Crystal; Space group; Case; Method; Remark; Result
CH3OH* → CH2OH* + H* on the Si-terminated Mo5Si3(110) surface; -; -; harmonic transition-state theory on r2SCAN+rVV10//rev-vdW-DF2; the same calculation in rev-vdW-DF2 missed its lab check on barriers; "log10 of the forward rate constant in s⁻¹ at 200 °C 2.8; log10 of the forward rate constant in s⁻¹ at 300 °C 4.5; log10 of the forward rate constant in s⁻¹ at 400 °C 5.7; log₁₀(k_−1/s⁻¹), reverse step, per site with θ = 1 for each reacting adsorbate, T = 300 °C 2.8; reactive sticking coefficient at 300 °C (log10) -5.9"
single Fe atom on freestanding 1H-WSe2 monolayer with two adjacent Se column vacancies (four Se atoms missing); -; at the top of the penetration barrier; r2SCAN+rVV10; -; energy cost of deforming the sheet 2.11 eV
O-site N dopant in amorphous InGaZnO (In/Ga/Zn = 2/2/1); -; In–O bond distances of 2.04, 2.06 and 2.07 Å at this oxygen site before the defect is introduced; DD-PBE0; "a learned potential made the glass; not checked against measurements, and a related check on crystals missed; one site in one model"; "transition level ε(+/−) measured down from the CBM 1.47 eV; transition level ε(+/−) measured from the VBM 1.88 eV"
adsorbate-free Ge(001)-(2×1); -; "reaction C (second layer) + Ge (top layer) → C (top layer) + Ge (second layer) (direct exchange between the top two layers; the two bonded atoms swap places directly, with no adatom or vacancy to help), surface cell area 2.56 nm²"; rev-vdW-DF2//r2SCAN+rVV10; not checked against measurements; "activation barrier 1.77 eV; energy barrier of the reverse step 1.74 eV"
CH2NH adsorbed on the Al-terminated Al3Ti(110) surface; -; -; optB88-vdW//rev-vdW-DF2; the same calculation in rev-vdW-DF2 missed its lab check on binding energies; "harmonic free energy of adsorption at 10 Pa and 200 °C -0.30 eV; harmonic free energy of adsorption at 10 Pa and 300 °C -0.03 eV; harmonic free energy of adsorption at 10 Pa and 400 °C 0.24 eV"
bixbyite In2O3; Ia-3; vacancy of In, charge +2, spin 3/2, on the In site with 6 O at a mean 2.19 Å, about C2 symmetry, nucleus: In with 6 O at 2.13 to 2.20 Å, 2.17 Å from the atom with the most spin, mean of 2 alike; PBEsol on HSE06 geometries; "a lower, rearranged state exists; the state is in doubt; the ground state is unsure; not a gapped ground state in this method"; "NQCC of ¹¹⁵In -116 MHz; ∫(ρ↑ − ρ↓) dV over the atom's Voronoi cell -0.003 electrons"
a-Al2O3 (7.2 OH/nm²); -; "reaction O-H* + MoO2Cl2 → O-MoO2Cl* + HCl at a full inhibitor layer of butanoic acid (bound by nPrCOOH + OH* → C4H7O2* + H2O; 4.5 per nm²), 1.11 nm² surface unit cell"; optB88-vdW//r2SCAN+rVV10; "not checked against measurements; from a constrained structure, not a true saddle; one patch of a glass that a learned potential made; the constraint may raise the top; the slab has a lower form; the true top may be higher"; "ΔETS (vs. separated reactants) 1.88 eV; activation barrier from the adsorbed state 2.48 eV"
amorphous InGaZnO4; -; "Zn atom (bonded to 3 O and 1 H; to 4 O without the defect; 1.87 Å from the defect) at an O vacancy holding one H (charge -1; as H on metal; the missing O was bonded to 1 In, 1 Ga and 2 Zn; nearest metals Ga at 1.7 Å, Zn at 2.0 Å, Zn at 2.4 Å, In at 3.1 Å and Ga at 3.2 Å)"; r²SCAN; "not checked against measurements; a learned potential made the glass; it may ionize in a larger cell; metals trap two of the electrons, and in HSE06 such forms are almost never as stable as charge +1; without the cell's charged background, about 0.2 eV higher per unit of positive charge; with the core hole its sign may differ"; "initial-state ΔBE(Zn 1s) vs. the Zn mean in the defect-free film 0.58 eV; Zn 1s binding energy shift in the initial-state approximation, relative to the same atom without the defect 0.12 eV"
Ru(0001) slab, initially bare, with F surface coverage of 1.3 atoms per square nanometre; -; reaction F(g) → F(surface), surface unit cell of 0.76 nm²; rev-vdW-DF2//r2SCAN+rVV10; r2SCAN+rVV10 missed its lab check; coverage-averaged reaction energy, 0 → this coverage -4.28 eV
fluorine–iridium neutral-atom pair in isolation; -; lowest-lying electronic state obtained; scalar-relativistic r2SCAN; -; "HOMO energy at 0.5 Å -4.58 eV; HOMO energy at 0.6 Å -5.33 eV; HOMO energy at 0.7 Å -4.82 eV; HOMO energy at 0.8 Å -4.47 eV; HOMO energy at 0.9 Å -4.08 eV; HOMO energy at 1 Å -3.86 eV"
surface dissociation step HCN* + * → CN* + H* on Al/Ir-terminated IrAl(110); -; -; optB88-vdW//rev-vdW-DF2; the same calculation in rev-vdW-DF2 missed its lab check; "intrinsic activation energy of the surface step, from the adsorbed reactant 0.81 eV; energy of the activated complex relative to the reactant in the gas phase -0.28 eV"
Si atom occupying the N lattice site of a freestanding h-BN single layer; -; -; rev-vdW-DF2; -; charge state with the lowest formation energy at midgap EF 0.00 e
Zn(C2H5)(ads) → Zn(ads) + C2H5(ads) on Ir(111); -; -; optB88-vdW//rev-vdW-DF2; this method puts whole depositions too far uphill; reaction energy E_rxn, non-interacting separate adsorbates -0.20 eV
gas-phase reaction AsEt3 → AsHEt2 + C2H4; -; -; ωB97M(2)//PBE0-D3(BJ); not checked against measurements; enthalpy of activation at 298 K (one step) 282.6 kJ/mol
argon–arsenic neutral-atom pair in isolation; -; lowest-lying electronic state obtained; scalar-relativistic r2SCAN; -; "energy of the next electron configuration found above the lowest at 0.8 Å separation 0.09 eV; energy of the next electron configuration found above the lowest at 0.9 Å separation 0.95 eV; energy of the next electron configuration found above the lowest at 2.2 Å separation 0.29 eV; energy of the next electron configuration found above the lowest at 2.4 Å separation 0.46 eV; energy of the next electron configuration found above the lowest at 2.6 Å separation 0.98 eV"
CH3CHCH2 on the (111) surface of rhodium precovered with 4.0 CH3C species per nm²; -; 1.01 nm² surface supercell; optB88-vdW//rev-vdW-DF2; the same calculation in rev-vdW-DF2 missed its lab check on clean surfaces; "Ead (negative = bound) -1.10 eV; ΔE_ads relative to the clean surface (positive = weaker adsorption) 0.16 eV"
W at the coincidence interface of Ru(0001) with TiN(001); -; substituting for Ru 3.1 Å from the interface plane, one solute atom per 1.01 nm², matched at 16:11 surface cells, rotated by 4.3°, TiN strained by 3.1% and -0.2%; r²SCAN; "not checked against measurements; an idealized interface, with no sites tried inside the TiN"; solute segregation energy, referenced to a substitutional site in bulk Ru (negative values favour segregation) -0.38 eV
the transition state of the gas-phase addition RuOF4 + H2 → RuH(OH)F4; -; singlet path; ωB97X-D3(BJ); spin-contaminated; "imaginary frequency magnitude 1674 cm⁻¹; Ru–H distance for the extra bond between the two reactants 1.82 angstrom; Mayer bond order for the additional inter-reactant Ru-H bond 0.23; Hirshfeld fragment charge (first reactant) -0.19 e; magnitude of the net spin population on the first reactant's atoms 0.00"
amorphous In-Ga-Zn oxide (In:Ga:Zn = 1:2:1); -; O atom (bonded to 1 In, 1 Ga and 2 Zn at 1.86 to 2.49 Å), defect-free, quenched sample 1; r2SCAN with semicore states; "such values missed their lab check; a learned potential made the glass"; nuclear quadrupole coupling constant C_Q of ¹⁷O -4.14 MHz
the reaction Mo(CH2CHCH2)Cp(CO)2* → Mo(CH2CHCH)Cp(CO)2* + H* on Mo(110); -; -; harmonic transition-state theory on RPBE//rev-vdW-DF2; it probably has a faster way to split; "log10 of the forward rate constant in s⁻¹ at 200 °C 5.7; log10 of the forward rate constant in s⁻¹ at 300 °C 7.2; log10 of the forward rate constant in s⁻¹ at 400 °C 8.2; log₁₀(k_−1/s⁻¹), reverse step, per site with θ = 1 for each reacting adsorbate, T = 300 °C -4.0; reactive sticking coefficient at 300 °C (log10) 0.0"
amorphous SiO2 with one OH group per six Si atoms (Si36O75H6 model); -; reaction Si-OH + HF → Si-F + H2O of one molecule with one Si-OH bond, reaction at Si in 4-fold O coordination, cleaving a representative 1.61 Å bond to O that links 1 H and 1 Si at an angle of 124°; r2SCAN+rVV10; "this method missed its lab check on reaction energies; the glass is a bond-switching model"; "ΔrG at 25 °C and gas partial pressures of 1 bar each, with the by-product released as a gas -0.31 eV; ΔrG at 400 °C and gas partial pressures of 1 bar each, with the by-product released as a gas -0.35 eV; ΔrG at 900 °C and gas partial pressures of 1 bar each, with the by-product released as a gas -0.38 eV"
3C-SiC; F-43m; Ge on C's site, charge +2, 2 unpaired electrons, no free-carrier scattering, 1e20 defects/cm³; PBEsol (partly with r2SCAN force constants) + T-matrix and Boltzmann transport; "the same calculation in r2SCAN missed its lab check on dopants that give free carriers; the defect's scattering is probably a little low; leaves out scattering by the defect's spin or reorientation; may not be converged in the phonon mesh; rough, as its electronic state depends on the k-points"; "phonon heat conductivity at a temperature of 200 K 241 W/(m K); phonon heat conductivity at a temperature of 400 K 137 W/(m K); phonon heat conductivity at a temperature of 600 K 99.6 W/(m K)"
ScAl7N8; Cm; Ag on Sc's site, an ordered alloy; DD-RSH-CAM; -; "d_min(Ag–N), q = -1 2.15 angstrom; displacement of Ag from the lattice site in charge state -1 0.12 angstrom; d_min(Ag–N), q = -2 2.21 angstrom; displacement of Ag from the lattice site in charge state -2 0.17 angstrom"
Mn5Si3-type Ti5Si3; -; no grain boundaries, completely diffuse surface scattering, orientation average; PBEsol + a Boltzmann size-effect model; "not checked against measurements; its bulk resistivity comes from a calculation that missed its lab check"; "square-wire resistivity at 295 K and 5 nm linewidth 93.1 micro-ohm cm; square-wire resistivity at 295 K and 10 nm linewidth 69.7 micro-ohm cm; square-wire resistivity at 295 K and 20 nm linewidth 58.5 micro-ohm cm; square-wire resistivity at 295 K and 50 nm linewidth 52.3 micro-ohm cm"
reaction Al(iPr-amd)I* → AlI* + iPr-amd* on Al/Co-terminated CoAl(110); -; iPr-amd: N,N'-diisopropylacetamidinate; harmonic transition-state theory on optB88-vdW//rev-vdW-DF2; "the same calculation in rev-vdW-DF2 missed its lab check on barriers; a bond is so stretched that an adsorbate may be little more than its pieces; the program warned about an electronic state; the barrier may be far too high, as the path may not begin at the reactant's lowest pose"; "log10 of the forward rate constant in s⁻¹ at 200 °C -5.2; log10 of the forward rate constant in s⁻¹ at 300 °C -2.5; log10 of the forward rate constant in s⁻¹ at 400 °C -0.5"
cubic Al3Sc(1 1 0); Pm-3m; L12 structure, 17.3 Å slab, relaxed in the 1×1 cell, cut between atomic planes 1.44 Å apart, with Al and Sc outermost on one side and Al on the other, on the side cut with Al and Sc outermost, for the Al atom 1.39 Å below the outermost atom; r²SCAN; -; "out-of-plane displacement Δz from the bulk site (positive outward) 0.08 angstrom; in-plane shift Δr∥ from the bulk lattice site 0.01 angstrom; QTAIM atomic charge -0.53 e; minimum Al-Al distance 2.855 angstrom"
pristine TiN (100) facet; -; "surface Ti atom (bonded to 5 N, and to O of the adsorbate; 0.5 Å above the adsorbate-free surface's top heavy atom) beside the adsorbed product of the step RuO4 → RuO3* + O*, surface coverage 0.86 nm⁻²"; PBEsol ΔSCF on r2SCAN+rVV10 geometries; "its lab check passed, but had no case like this; may be in another magnetic state; its calibration, in a metal, may not carry over; the product may have lower forms"; Ti 2p3/2 core-level binding energy (CLBE, Fermi-level reference, aligned to one measured peak) 454.78 eV
adsorbate-free Al (111) facet; -; "C atom (in C2H5Zn; bonded to 2 H, C and Zn) of reacted ZnEt2 (split into C2H5Zn (on Al) and C2H5 (on Al)), surface coverage 0.91 nm⁻²"; r2SCAN ΔSCF on r2SCAN+rVV10 geometries; "its lab check passed, but had no case like this; other products may be lower"; C 1s core-level binding energy (CLBE, Fermi-level reference, aligned to one measured peak) 283.32 eV
near-interfacial regular Si-O bond in model 2 of the amorphous SiO2/InGaZnO4 stack, both layers being amorphous; -; 2.1 Å into the amorphous SiO2 from interface 1, total charge 0, reaction: Si-O + a free H atom → Si• + H-O; r2SCAN+rVV10 + transition-state theory with a kT/h prefactor; "one path at one site in one model; an end point may not be fully relaxed; a higher saddle may be missing; more than one step, with one saddle converged; not checked against measurements"; "log₁₀ of the forward reaction rate (s⁻¹) including zero-point energy at 125 °C 1.7; log₁₀ of the forward reaction rate (s⁻¹) including zero-point energy at 400 °C 6.5"
Al0.67Sc0.33N (wurtzite), Ga content 16.7% of cation sites; -; (0001) thin film under +3% biaxial strain, one quasirandom Al24Sc16Ga8N48 supercell; r2SCAN+rVV10; this method missed its lab check; "high-frequency dielectric constant perpendicular to the c axis 5.26; extraordinary component of the high-frequency dielectric tensor, E ∥ c 5.54"
amorphous Ga2O3; -; "O atom (bonded to 3 Ga; 2.88 Å from the defect) at an O vacancy holding one H (charge -1; as H on metal; the missing O was bonded to 3 Ga; nearest metals Ga at 1.3 Å, Ga at 1.8 Å, Ga at 2.5 Å, Ga at 3.0 Å and Ga at 3.1 Å)"; r²SCAN; "not checked against measurements; a learned potential made the glass; metals trap two of the electrons, and in HSE06 such forms are almost never as stable as charge +1; without the cell's charged background, about 0.2 eV higher per unit of positive charge; with the core hole its sign may differ"; "initial-state ΔBE(O 1s) vs. the O mean in the defect-free film 0.58 eV; O 1s binding energy shift in the initial-state approximation, relative to the same atom without the defect 0.29 eV"
zinc-blende GeSi; F-43m; La on Ge's site, ordered model, charge -1, La relaxed off the site, like an interstitial beside a vacancy, no free-carrier scattering, 1e20 defects/cm³; HSE06 (partly with r2SCAN force constants) + T-matrix and Boltzmann transport; "the same calculation in r2SCAN missed its lab check on dopants that give free carriers; from a small supercell, whose images affect the defect strongly; the real, disordered material conducts heat much less well; rough, as an atom is too loosely held to be harmonic"; "phonon heat conductivity at a temperature of 200 K 29.3 W/(m K); phonon heat conductivity at a temperature of 400 K 19.0 W/(m K); phonon heat conductivity at a temperature of 600 K 15.4 W/(m K)"